DFT results

isotropic Eliashberg theory in r2SCAN predicts that Y2MgCu2 in P4/mbm has a superconducting temperature by isotropic Eliashberg theory in r2SCAN, with any correction for spin-orbit coupling of 3.1 K. isotropic Eliashberg theory in r2SCAN predicts that YRhSi in Pnma has a superconducting temperature by isotropic Eliashberg theory in r2SCAN, with any correction for spin-orbit coupling of 0.3 K. isotropic Eliashberg theory in r2SCAN gives Sc₂MgO in No. 166 a superconducting temperature by isotropic Eliashberg theory in r2SCAN, with any correction for spin-orbit coupling of 0.6 K. isotropic Eliashberg theory in r2SCAN gives MoZn7 in Fm-3m a superconducting temperature by isotropic Eliashberg theory in r2SCAN, with any correction for spin-orbit coupling of 0.0 K. isotropic Eliashberg theory in r2SCAN predicts that Ti₈C₅ in No. 166 has a superconducting temperature by isotropic Eliashberg theory in r2SCAN, with any correction for spin-orbit coupling of 0.0 K. isotropic Eliashberg theory in r2SCAN gives Sr7Pd5 in C2/m a superconducting temperature by isotropic Eliashberg theory in r2SCAN, with any correction for spin-orbit coupling of 0.0 K. isotropic Eliashberg theory in r2SCAN predicts that Ni₅Al₆ in No. 71 has a superconducting temperature by isotropic Eliashberg theory in r2SCAN, with any correction for spin-orbit coupling of 0.0 K. Eliashberg theory (on r2SCAN's linear response, with PBEsol's spin-orbit correction) predicts that Hf₄C₃ in No. 12 (spin-orbit: if heavy) has a superconducting temperature by isotropic Eliashberg theory in r2SCAN, with any correction for spin-orbit coupling of 0.0 K, a superconducting temperature by anisotropic Eliashberg theory in r2SCAN, with any correction for spin-orbit coupling of 0.0 K, an electron-phonon coupling λ of 0.32, a logarithmic mean energy of the phonons that couple of 30.2 meV, a Sommerfeld coefficient γ in r2SCAN, with any correction for spin-orbit coupling of 6.37 mJ/(mol K²) and a product of λ and the phonons' mean square energy in r2SCAN, with any correction for spin-orbit coupling of 683 meV². isotropic Eliashberg theory in r2SCAN gives LaPd5 in P6/mmm a superconducting temperature by isotropic Eliashberg theory in r2SCAN, with any correction for spin-orbit coupling of 2.3 K. isotropic Eliashberg theory in r2SCAN gives Mo₃B₂ in No. 127 a superconducting temperature by isotropic Eliashberg theory in r2SCAN, with any correction for spin-orbit coupling of 6.5 K. isotropic Eliashberg theory in r2SCAN gives Rh2Zn3 in P4/m a superconducting temperature by isotropic Eliashberg theory in r2SCAN, with any correction for spin-orbit coupling of 0.0 K. isotropic Eliashberg theory in r2SCAN predicts that Cr3Si-type Nb₃Rh has a superconducting temperature by isotropic Eliashberg theory in r2SCAN, with any correction for spin-orbit coupling of 0.4 K. isotropic Eliashberg theory in r2SCAN gives Zr2Cu in I4/mmm a superconducting temperature by isotropic Eliashberg theory in r2SCAN, with any correction for spin-orbit coupling of 0.6 K. isotropic Eliashberg theory in r2SCAN gives La₂Al₇ in No. 164 a superconducting temperature by isotropic Eliashberg theory in r2SCAN, with any correction for spin-orbit coupling of 0.3 K. isotropic Eliashberg theory in r2SCAN predicts that MAX-phase V₂GaC has a superconducting temperature by isotropic Eliashberg theory in r2SCAN, with any correction for spin-orbit coupling of 0.0 K. isotropic Eliashberg theory in r2SCAN gives LaRh₃P in No. 99 (spin-orbit: if heavy) a superconducting temperature by isotropic Eliashberg theory in r2SCAN, with any correction for spin-orbit coupling of 0.4 K.